First-principles data

Formula & Space group & System & Theory & Remark & Energy of formation [eV] \\
\hline
Mg3RuZn8 & P3m1 & neutral Zn vacancy (site 1 of 4), 36-atom cell, from the pure elements & DFT-HSE06 & doubtful: it includes the strain energy of another functional's geometry & 0.74 \\